the reaction CF2C(O)O* → CFC(O)O* + F* on Ir(100); harmonic transition-state theory on RPBE//rev-vdW-DF2; log10 of the forward rate constant in s⁻¹ at 200 °C 10.1; log10 of the forward rate constant in s⁻¹ at 300 °C 10.7; log10 of the forward rate constant in s⁻¹ at 400 °C 11.2; log10 of the backward rate constant in site⁻¹ s⁻¹ at 300 °C and unit coverages 4.1